First-principles data

With GGA-PBEsol, we obtain for a neutral missing Co atom (next to 7 Al, 6 Co and 1 Nb) in NbCo6Al5 [Cmmm, No. 65] (vs. pure elements, 36 atoms/cell) an energy of formation of 1.10 eV.

Calculations on a neutral In-on-Bi antisite in In2BiSbTe4 [P2/m, No. 10] (vs. pure elements, 32 atoms/cell) with PET-OMat-S (machine-learned potential) yield an energy of formation of -0.29 eV.

With DFT-LDA, we obtain for a neutral Ag-on-Pd antisite in Pd2AgZn [Fm-3m] (32-atom cell, from the pure elements) (remark: doubtful: it includes the strain energy of another functional's geometry) an energy of formation of 0.56 eV.

With HSE, we obtain for a neutral Cu-on-Mg antisite in Mg2YCu9 [C2/m] (36-atom cell, from the pure elements) (remark: doubtful: it includes the strain energy of another functional's geometry) an energy of formation of 0.59 eV.

With PET-OMat-S (machine-learned potential), we obtain for a neutral missing Ge atom (site 2 of 9) in Sn7Ge9 [P3m1, No. 156] (supercell of 48 atoms, under germanium-rich conditions) an energy of formation of 1.51 eV.

Calculations on a neutral missing Si atom (next to 3 Ge and 1 Sn) in Sn2SiGe2 [P1, No. 1] (vs. pure elements, 30 atoms/cell) with optB88-vdW (remark: doubtful: it includes the strain energy of another functional's geometry) yield an energy of formation of 0.03 eV.

Calculations on a neutral Se-on-Te antisite (site 3 of 3) in WMo3Se5Te3 [Pm, No. 6] (vs. pure elements, 24 atoms/cell) with PET-OMat-S (machine-learned potential) (remark: doubtful: it includes the strain energy of another functional's geometry) yield an energy of formation of -0.74 eV.

With r²SCAN, we obtain for a neutral Nb-on-Mo antisite (site 1 of 6) in TiNbMo14 [Cmmm] (32-atom cell, from the pure elements) an energy of formation of -0.26 eV.

With DFT-LDA, we obtain for a neutral Se vacancy (next to 3 Mo) in NbMoS2Se2 [Imm2] (24-atom cell, from the pure elements) (remark: doubtful: it includes the strain energy of another functional's geometry) an energy of formation of 3.51 eV.

With HSE, we obtain for a neutral missing Sr atom in SrMg2ScAu4 [R-3m, No. 166] (vs. pure elements, 32 atoms/cell) (remark: doubtful: it includes the strain energy of another functional's geometry) an energy of formation of 3.13 eV.

With HSE, we obtain for a neutral B interstitial in Pt2Ni6Ge3Si5 [Pm, No. 6] (vs. pure elements, 32 atoms/cell) (remark: doubtful: it includes the strain energy of another functional's geometry) an energy of formation of 1.99 eV.

With mBEEF, we obtain for a neutral Cr-on-Ir antisite (site 1 of 5) in CrIr5 [Amm2, No. 38] (supercell of 36 atoms, under chromium-rich conditions) (remark: doubtful: it includes the strain energy of another functional's geometry) an energy of formation of -0.28 eV.